First-principles data

SnCdPb2Te4 (P2/m, #10), As_Te center (next to 1 Cd, 3 Pb and 2 Sn), 6.25% As substitution by DFT-PBEsol => calculated gap between filled and empty levels 0.000 eV
MgCd3Hg4Te8 (Pmm2), neutral F interstitial, 32-atom cell, from the pure elements by DFT (r2SCAN) => defect formation energy -1.88 eV
Zn2SnCdTe4 (100) surface (I-4, #82), 13.0 Å thick by DFT (LDA) (remark: doubtful: the cells may differ in a second way, such as a distortion that only some of them made, so their differences needn't come from the stated change) => ionization potential 5.07 eV
V3O7 (Pmmn, #59), Li_i[0] center, 40-atom supercell by HISS => calculated gap between filled and empty levels 1.440 eV, net spin moment of the cell 5 μB, largest spin moment on one atom 0.787 μB
NiTi3, (001)-oriented film, with a thickness of about 8 Å by hybrid DFT (HSE06) => work function 3.93 eV
cubic Laves phase Cr2Ti, Ta_Ti center, 1/8 substitution by r2SCAN-L => density of states within about 0.4 eV of the Fermi level 0.652 states/eV per atom
In5Rh (Pmma, #51), v_In[0] center (site 1 of 4), 24-atom supercell by DFT (r2SCAN) => largest shift of a host atom 0.250 Å
Al2Cu4Ag, (100)-oriented film, approximately 8 Å thick, indexed in the ordered unit cell, with Ni on the outermost Ag sites by hybrid DFT (HSE06) => work function 4.13 eV
C40 CrSi2, Cu_Si center, 1/18 substitution by DFT-PBEsol (remark: doubtful: the moment doesn't fit the electron count, so bands are partly filled on this k-mesh) => net spin moment of the cell 1.904 μB, largest spin moment on one atom 0.304 μB
Mn2Sn3O8 (C2/m), (100) surface, 10.0 Å film by DFT (r2SCAN) => ionization potential 4.70 eV
IrMg2Si2 (100) surface (P4/mbm, #127), 6.2 Å thick by hybrid DFT (HSE06) => calculated band gap 0.00 eV
Ga6PdRu5 (001) surface (Immm, #71), 6.4 Å thick by HSE12s (remark: doubtful: it includes the strain energy of another functional's geometry) => surface energy 2.13 J/m²
GaPd2Sc (10-10) surface (P6_3/mmc, #194), 11.1 Å thick by BEEF-vdW => density of states within about 0.2 eV of the Fermi level 0.682 states/eV per atom
Y3CBi (10-10) surface (P6_3/mmc, #194), 17.5 Å thick by HSEsol => work function 3.49 eV
Sn6CuAu5 (11-20) surface (P-31m, #162), 3.7 Å thick by DFT (r2SCAN) => density of states within about 0.2 eV of the Fermi level 0.474 states/eV per atom
NbZrCN (Pmm2, #25), v_Zr[0] center (next to 2 C and 4 N), 32-atom supercell by MS1 => density of states within about 0.4 eV of the Fermi level 0.313 states/eV per atom